* Ca2TaN3 [Cmc21, orthorhombic]: DFT-r2SCAN (remark: signs depend on the cell's orientation) electronic term of the EO tensor element r23 -0.54 pm/V, electronic term of the EO tensor element r42 -0.52 pm/V, electronic term of the EO tensor element r33 1.31 pm/V, electronic term of the EO tensor element r13 -0.17 pm/V, electronic term of the EO tensor element r51 -0.16 pm/V
* Ba3ZnB5O10(PO4) [Pmn21, orthorhombic]: DFT-r2SCAN volume per atom 12.6 A^3/atom
* orthorhombic LaScO3: DFT-r2SCAN (remark: without LO-TO splitting) highest optical phonon frequency at Γ 669 cm-1
* ZnMnFe4O8 [F-43m, cubic]: r2SCAN+U shortest Zn–O bond length 1.98 Å, shortest Mn–O bond length 2.00 Å, shortest Fe–O bond length 2.03 Å
* In2S3 [Imm2, orthorhombic]: r2SCAN+SOC thermopower of the undoped material at 900 K assuming DOS-proportional scattering -679 μV/K
* ZnS [P63mc, hexagonal], at T = 600 K: DFT-r2SCAN 100 × F_cubic/F_harmonic at classical thermal displacements 29, percentage share of four-phonon interactions in the scattering of heat-conducting phonons 32, tunnelling contribution as a percentage of thermal conductivity 6
* Ca2NiTe4O10Cl2 [P-1, triclinic]: r2SCAN+U mean Ca on-site force constant 115 N/m, mean Ni on-site force constant 188 N/m, mean Te on-site force constant 451 N/m, mean Cl on-site force constant 43 N/m, mean O on-site force constant 217 N/m
* La2GeS5 [P21/c], at 600 K: DFT-r2SCAN κ_L along a 0.85 W/m-K, κ_lat (b axis) 0.98 W/m-K, LTC along the c-axis 0.92 W/m-K